Computed values

transition-state theory on rev-vdW-DF2//r2SCAN+rVV10 gives the reaction Ru(EtCp)2 → C14H17Ru* + H* (by C-H scission, on the surface's metal atoms; Ru(EtCp)2 = bis(ethylcyclopentadienyl)ruthenium) at a full inhibitor layer of N,N-dimethylaniline (bound by PhNMe2 → C8H10N* + ½ H2; 2.2 per nm²) on clean TiN(100) (1.78 nm² slab cell, gas phase at 10 Pa) (remark: not checked against measurements; a higher saddle may lie on the way; with estimated vibrations) a base-10 logarithm of the reverse rate coefficient in s⁻¹ at 250 °C of 6.9 and a log10 of the fraction of impinging molecules that react at 250 °C of -29.0. transition-state theory on rev-vdW-DF2//r2SCAN+rVV10 predicts that the reaction RuCp2 → C10H9Ru* + H* (by C-H scission; RuCp2 = bis(cyclopentadienyl)ruthenium) on pristine W(110) (1.13 nm² slab cell, gas phase at 10 Pa) (remark: this method missed its lab check on sticking probabilities; crowded by its periodic images; with estimated vibrations) has a base-10 logarithm of the reverse rate coefficient in s⁻¹ at 250 °C of 4.1 and a log10 of the fraction of impinging molecules that react at 250 °C of 0.0. transition-state theory on HSE06-D3(BJ)//r2SCAN+rVV10 gives the reaction O-H* + Ru(tmm)(CO)3 → O-Ru(CO)3(tmm·H)* (Ru(tmm)(CO)3 = tricarbonyl(trimethylenemethane)ruthenium) at a full inhibitor layer of acetic acid (bound by AcOH + OH* → C2H3O2* + H2O; 5.7 per nm²), less one molecule per cell, on wurtzite CoO(0001) with 5.7 bridging OH per nm² (a model of native cobalt oxide) (1.40 nm² slab cell, gas phase at 10 Pa) (remark: not checked against measurements; a higher saddle may lie on the way; an unconfirmed saddle; other bonds change too; with estimated vibrations) a base-10 logarithm of the reverse rate coefficient in s⁻¹ at 250 °C of -7.1. transition-state theory on rev-vdW-DF2//r2SCAN+rVV10 gives the reaction C6H17N2Si* + H2O → SiMe2(NMe2)2 + OH* at a full inhibitor layer of bis(dimethylamino)dimethylsilane (bound by SiMe2(NMe2)2 → SiC6H17N2* + ½ H2; 2.0 per nm²) on pristine Mo(110) (1.54 nm² slab cell, gas phase at 10 Pa) (remark: r2SCAN+rVV10 missed its lab check on layers' densities and losses; other bonds change too) a base-10 logarithm of the reverse rate coefficient in s⁻¹ at 250 °C of 2.5. transition-state theory on ωB97M-V//r2SCAN+rVV10 gives the reaction [C4H9O3P]H* + HfCl4 → [C4H9O3P]HfCl3* + HCl at a full inhibitor layer of butylphosphonic acid (bound by BuPO3H2 + OH* → PC4H10O3* + H2O; 5.4 per nm²), less one molecule per cell, on non-crystalline Al₂O₃ with 7.2 surface OH groups per square nanometer (1.11 nm² slab cell, gas phase at 10 Pa) (remark: not checked against measurements; a chelated product may be lower; one patch of a glass that a learned potential made; the reference layer relaxed to a lower form; the slab has a lower form; with estimated vibrations) a base-10 logarithm of the reverse rate coefficient in s⁻¹ at 250 °C of 10.4. transition-state theory on r2SCAN+rVV10 gives the reaction O-H* + SiCl4 → O-SiCl3* + HCl on non-crystalline SiO₂ with 4.1 surface OH groups per square nanometer (1.45 nm² slab cell, gas phase at 10 Pa) (remark: this method missed its lab check on sticking probabilities; one patch of a glass that a learned potential made; the slab has a lower form) a base-10 logarithm of the reverse rate coefficient in s⁻¹ at 250 °C of -0.5 and a log10 of the fraction of impinging molecules that react at 250 °C of -10.0. transition-state theory on optB88-vdW//r2SCAN+rVV10 predicts that the reaction [C5H7O2]* + HfCp2Me2 → Me* + [C5H7O2]Hf(C5H5)2Me* (HfCp2Me2 = bis(cyclopentadienyl)dimethylhafnium) at a full inhibitor layer of acetylacetone (enol) (bound by Hacac + OH* → C5H7O2* + H2O; 3.3 per nm²), less one molecule per cell, on non-crystalline HfO₂ with 6.7 surface OH groups per square nanometer (1.19 nm² slab cell, gas phase at 10 Pa) (remark: not checked against measurements; a product has no bond to the surface, and might desorb; an unconfirmed saddle; one patch of a glass that a learned potential made; with estimated vibrations) has a base-10 logarithm of the reverse rate coefficient in s⁻¹ at 250 °C of 5.0. transition-state theory on optB88-vdW//r2SCAN+rVV10 gives the reaction Mo(cht)(CO)3 → C10H7MoO3* + H* (by C-H scission; Mo(cht)(CO)3 = tricarbonyl(cycloheptatriene)molybdenum) on bare Cu(111) (0.88 nm² cell, gas at 10 Pa) (remark: r2SCAN+rVV10 missed its lab check on sticking probabilities; crowded by its periodic images) a base-10 logarithm of the reverse rate coefficient in s⁻¹ at 250 °C of 7.8 and a log10 of the fraction of impinging molecules that react at 250 °C of -3.5. transition-state theory on optB88-vdW//r2SCAN+rVV10 predicts that the reaction RuO4 → RuO4 (which only trades O with the surface, and is left with no bond to it) on amorphous MoO₃ with an OH density of 4.1 nm⁻², as a model of native Mo oxide (1.46 nm² slab cell, gas phase at 10 Pa) (remark: r2SCAN+rVV10 missed its lab check on sticking probabilities; a product has no bond to the surface, and might desorb; an upper limit; from a constrained structure, not a true saddle; one patch of a glass that a learned potential made; with estimated vibrations) has a base-10 logarithm of the reverse rate coefficient in s⁻¹ at 250 °C of 2.3. transition-state theory on r2SCAN+rVV10 gives the reaction CH3S* → CH3* + S* at a full inhibitor layer of methanethiol (bound by MeSH → CH3S* + ½ H2; 6.3 per nm²) on bare Ru(0001) (1.57 nm² cell) (remark: this method missed its lab check on layers' densities and losses; the products may lie far above their lowest places) a base-10 logarithm of the reverse rate coefficient in s⁻¹ at 250 °C of 6.7. transition-state theory on r2SCAN+rVV10 gives the reaction HfCp(NMe2)3 → Hf(C5H5)(NMe2)2* + NMe2* (HfCp(NMe2)3 = (cyclopentadienyl)tris(dimethylamido)hafnium) on clean (001) surface of C54-TiSi₂ (1.57 nm² slab cell, gas phase at 10 Pa) (remark: this method missed its lab check on sticking probabilities; a higher saddle may lie on the way; other bonds change too; the slab has a lower form) a base-10 logarithm of the reverse rate coefficient in s⁻¹ at 250 °C of 9.1. transition-state theory on HSE06-D3(BJ)//r2SCAN+rVV10 gives the reaction O-H* + SiMe2(NMe2)2 → O-SiMe2(NMe2)* + HNMe2 (SiMe2(NMe2)2 = bis(dimethylamino)dimethylsilane) on hydroxylated monoclinic ZrO₂ (1̄11) surface with a bridging OH density of 4.5 nm⁻² (1.33 nm² slab cell, gas phase at 10 Pa) (remark: r2SCAN+rVV10 missed its lab check on sticking probabilities) a base-10 logarithm of the reverse rate coefficient in s⁻¹ at 250 °C of -4.2 and a log10 of the fraction of impinging molecules that react at 250 °C of -2.2.